Simulation summary

formula; space group; case; theory; net magnetic moment μ [μB/atom]; experiment
Cs2CuMnI5Cl; #42; -; M06-SX; 0.40; -
Li2NiO2; P-3m1; (0001) surface, 9.9 Å film; DFT-PBEsol; 0.40; -
BaRh2F12; #2; nanosheet, 1L; r2SCAN+D3(BJ); 0.27; -
Fe3Al; #194; -; PBEsol+SOC; 1.65; Fe3Al (Fm-3m): saturation moment per atom = 1.3 μB
Sc6MnAs2; -; (10-10) thin film, ~12 Å thick, indexed on the ordered crystal's axes, outermost Sc replaced by Hf; DFT-r2SCAN; 0.04; -
(10-10)-oriented Ag2Cr2TiSe6 surface; #162; film thickness 10.8 Å; DFT-PBEsol; 0.55; -
IrCo; Pnma; (001) surface, 10.3 Å film; r2SCAN+rVV10; 1.26; -
SrAgVTe3; P21/m; (100) surface, 7.6 Å film; HISS; 0.33; -